Calculated properties

crystal  system  functional  remark  result
thermal ALD of Mo on Mo(110) from Mo(C6H6)(CO)3, then O2  doses: 10 Pa for 2 s then 100 Pa for 10 s, with 5 s purges  a mean-field microkinetic model on RPBE//rev-vdW-DF2 (worse than guessing on published processes)  this model missed its lab check; the growth of metal is probably false, as such processes give oxides; the model has no sink for the precursor's carbon, so any that stays limits growth; saturation is unsure, as dense layers rebuild the surface; near this end, the lack of growth may be false, as a ligand can't leave in the model  lowest temperature of the ALD window (scanned from 50 to 400 °C) 150 °C
thermal ALD of tungsten films on W(110) from WF$_6$, with NH$_3$ as the second reactant  doses: 10 Pa for 2 s then 100 Pa for 10 s, with 5 s purges  a mean-field microkinetic model on rev-vdW-DF2 (worse than guessing on published processes)  this model missed its lab check; saturation is unsure, as dense layers rebuild the surface; rests on which adsorbates are assumed to crowd each other; by-products leave only because the model's crowding weakens their binding  lowest temperature of the ALD window (scanned from 50 to 400 °C) 400 °C; highest temperature of the ALD window (scanned from 50 to 400 °C) 400 °C